DFT results

When the etch step (*Si)SnF3 + HF(g) → *SiH + SnF4(g) (HF breaking the last Sn-Si back bond; once the site has reacted with 2 F2; Sn in place of the reacting Si atom) on Si(100)-(2×1), with one F on each dimer atom (1.18 nm² cell) is calculated with transition-state theory on r2SCAN+rVV10 (remark: this method missed its lab check on barriers), the base-10 logarithm of the reaction rate in s⁻¹ per unoccupied site, starting from the gaseous reactant at 1 Torr and 25 °C is -19.3, the base-10 logarithm of the reaction rate in s⁻¹ per unoccupied site, starting from the gaseous reactant at 1 Torr and 250 °C is -9.9, the base-10 logarithm of the reaction rate in s⁻¹ per unoccupied site, starting from the gaseous reactant at 1 Torr and 600 °C is -4.8, the log₁₀[k(25 °C)/s⁻¹] for reaction from the adsorbed complex is -16.9, the log₁₀[k(250 °C)/s⁻¹] for reaction from the adsorbed complex is -4.3 and the log₁₀[k(600 °C)/s⁻¹] for reaction from the adsorbed complex is 2.4.